DFT results

When Rb2CuTlF6 [Fm-3m] is calculated with GGA-PBEsol, the density of states within about 0.2 eV of the Fermi energy is 0.294 states/eV per atom, the spin polarisation near the Fermi level is -66.26 % and the maximum local spin moment is 0.309 Bohr magnetons.
We ran v2-sregTM on TiPt2SSe5 [P3m1] (+1% biaxial strain in the (0001) plane) and found that its density of states within about 0.2 eV of the Fermi energy is 0.178 states/eV per atom.
We ran GGA-PBEsol on RuNi5 [Amm2] and found that its density of states within about 0.2 eV of the Fermi energy is 1.772 states/eV per atom, its spin polarisation near the Fermi level is -44.28 % and its maximum local spin moment is 0.749 Bohr magnetons.
We ran OFR2 on Ta3MoCo2Cu2 [P4mm] and found that its density of states within about 0.2 eV of the Fermi energy is 0.619 states/eV per atom, its spin polarisation near the Fermi level is 15.71 % and its maximum local spin moment is 0.955 Bohr magnetons.
When tantalum(III) nitride [P-62m] (+1% uniaxial strain along [1-100]) is calculated with r²SCAN (remark: doubtful: the average over energy may be far from the value at the Fermi level itself, and can even change the other way), the density of states within about 0.2 eV of the Fermi energy is 0.088 states/eV per atom.
We ran LDA on K2HgF6 [Fm-3m] and found that its density of states within about 0.2 eV of the Fermi energy is 0.757 states/eV per atom.
We ran GGA-PBEsol on TiPdNi4 [F-43m] (+2.4% uniaxial strain along [001], other dimensions held) and found that its density of states within about 0.2 eV of the Fermi energy is 1.094 states/eV per atom, its total energy per atom referenced to zero strain is 6.567 meV/atom and its axial stress under uniaxial loading (tensile positive) is 7.545 GPa.
We ran vdW-DF-C09 on MgLaNi2Ga2 [P-3m1] (+0.8% biaxial strain in the (0001) plane) and found that its density of states within about 0.2 eV of the Fermi energy is 0.626 states/eV per atom, its total energy per atom referenced to zero strain is 1.438 meV/atom and its average in-plane normal stress (+ tensile, − compressive) is 1.613 GPa.
When Ni2CoCuIn2 [P3m1] is calculated with r²SCAN, the density of states within about 0.2 eV of the Fermi energy is 0.441 states/eV per atom, the spin polarisation near the Fermi level is -10.04 % and the maximum local spin moment is 1.469 Bohr magnetons.
When V2CrSi6 [C222] is calculated with WC, the density of states within about 0.2 eV of the Fermi energy is 0.575 states/eV per atom.
When Al5P4Sb [R3m] (+0.75% uniaxial strain along [0001]) is calculated with WC, the density of states within about 0.2 eV of the Fermi energy is 0.045 states/eV per atom.
We ran r²SCAN on YTiPt2 [P4/mmm] and found that its density of states within about 0.2 eV of the Fermi energy is 0.628 states/eV per atom and its mean Fermi velocity ⟨vF⟩ is 4.433 10⁵ m/s.
When HfMnC [P-62m] (-2.4% biaxial strain in the (0001) plane) is calculated with LDA, the density of states within about 0.2 eV of the Fermi energy is 0.694 states/eV per atom.
When Ag4Ni4Bi [I4/mmm] (on the lattice of Ag4Cd4Bi) is calculated with r²SCAN, the density of states within about 0.2 eV of the Fermi energy is 0.585 states/eV per atom, the spin polarisation near the Fermi level is -41.62 % and the maximum local spin moment is 0.818 Bohr magnetons.
When FeCoPt5 [R3m] (+1.5% uniaxial strain along [0001]) is calculated with GGA-PBEsol, the density of states within about 0.2 eV of the Fermi energy is 0.990 states/eV per atom, the spin polarisation near the Fermi level is -23.24 %, the maximum local spin moment is 2.932 Bohr magnetons, the total energy per atom referenced to zero strain is 2.772 meV/atom and the axial stress under uniaxial loading (tensile positive) is 4.444 GPa.
We ran WC on Nb3Ru4In [R-3m] and found that its density of states within about 0.2 eV of the Fermi energy is 1.011 states/eV per atom.
When LaRuZn [P-62m] is calculated with optB88-vdW, the density of states within about 0.2 eV of the Fermi energy is 0.585 states/eV per atom.
When Pt5Cu [P-6m2] is calculated with HISS, the density of states within about 0.2 eV of the Fermi energy is 0.779 states/eV per atom.
We ran vdW-DF3-opt2 on WPdTe3Se [P3m1] and found that its density of states within about 0.2 eV of the Fermi energy is 0.461 states/eV per atom.
We ran BLYP on Ca2Ag [I4/mmm] and found that its density of states within about 0.2 eV of the Fermi energy is 0.948 states/eV per atom and its mean Fermi velocity ⟨vF⟩ is 4.054 10⁵ m/s.
When Ag5Al4 [Immm] (+2.4% biaxial strain in the (010) plane) is calculated with LDA, the density of states within about 0.2 eV of the Fermi energy is 0.350 states/eV per atom.
When K2TaBr6 [Fm-3m] is calculated with WC, the density of states within about 0.2 eV of the Fermi energy is 0.840 states/eV per atom, the VRH shear modulus G is 8.37 GPa, the Young's modulus (Voigt–Reuss–Hill average) is 21.48 GPa, the C11 is 23.89 GPa, the C12 is 12.83 GPa and the C44 is 11.05 GPa.
When Zr4Mo3 [C2/m] is calculated with GGA-PBEsol, the density of states within about 0.2 eV of the Fermi energy is 1.180 states/eV per atom.
We ran optB88-vdW on Tl2BaPtO4 [I-4m2] (on the lattice of K2BaPtO4) (remark: doubtful: a missing or small moment may come from starting with too little spin, or none) and found that its density of states within about 0.2 eV of the Fermi energy is 1.259 states/eV per atom.
When TaAlGe [Cmcm] is calculated with GGA-PBEsol, the density of states within about 0.2 eV of the Fermi energy is 0.274 states/eV per atom.
We ran rev-vdW-DF2 on TcPt3O6 [Cmmm] and found that its density of states within about 0.2 eV of the Fermi energy is 0.483 states/eV per atom.
When Ta5Co [P4/mmm] is calculated with GGA-PBEsol, the density of states within about 0.2 eV of the Fermi energy is 0.988 states/eV per atom, the VRH shear modulus G is 51.32 GPa, the Young's modulus (Voigt–Reuss–Hill average) is 142.8 GPa, the C11 is 273.7 GPa, the C12 is 216.7 GPa and the C13 is 175.5 GPa.
When V2Ir [I4/mmm] is calculated with GGA-PBEsol, the density of states within about 0.2 eV of the Fermi energy is 1.173 states/eV per atom, the mean Fermi velocity ⟨vF⟩ is 3.309 10⁵ m/s, the VRH shear modulus G is 96.29 GPa, the Young's modulus (Voigt–Reuss–Hill average) is 257.8 GPa, the C11 is 367.7 GPa and the C12 is 237.0 GPa.
When TaPt [Pm-3m] (on the lattice of TaCo) is calculated with MS2, the density of states within about 0.2 eV of the Fermi energy is 1.132 states/eV per atom and the mean Fermi velocity ⟨vF⟩ is 5.601 10⁵ m/s.
We ran AM05 on BaLa2Ir [R-3m] (+1% biaxial strain in the (0001) plane) and found that its density of states within about 0.2 eV of the Fermi energy is 0.901 states/eV per atom.
When Au2SiSTe2 [I4mm] is calculated with OFR2 (remark: doubtful), the density of states within about 0.2 eV of the Fermi energy is 0.448 states/eV per atom.
When Ni2Al [I4/mcm] is calculated with BEEF-vdW, the density of states within about 0.2 eV of the Fermi energy is 0.669 states/eV per atom.